Computed values

- Zr4H (Pm-3m): r²SCAN net magnetic moment μ 0.00 Bohr magnetons per atom
- Ir3TeIBr6 (R3m): HSE06 theoretical electronic band gap 2.09 eV
- CsMg4As3 (P4/mmm): r²SCAN+rVV10 net magnetic moment μ 0.00 Bohr magnetons per atom
- CsScTe2 (P63/mmc): PBE net magnetic moment μ 0.00 Bohr magnetons per atom